Calculated properties

When an O atom (neighbours Ga at 1.82 Å (which has 4 O), Ga at 1.89 Å (3 O), In at 2.06 Å (5 O); 3.01 Å from the defect) at an O vacancy (charge 0; the missing O was bonded to 2 In, 1 Ga and 1 Zn; nearest metals Ga at 1.4 Å, Zn at 1.6 Å, In at 2.5 Å, In at 2.9 Å and Ga at 3.1 Å) in low-density a-InGaZnO<sub>4</sub> (ρ = 5.53 g/cm³) (broadened by 1 eV, energy scale aligned to the experimental peak of ZnO) is calculated with r²SCAN with a full core hole (remark: not checked against measurements; a learned potential made the glass), the O K-edge absorption cross section at the 1st of 2 peaks is 1.02 Mb and the O K-edge absorption cross section at the 2nd of 2 peaks is 0.40 Mb.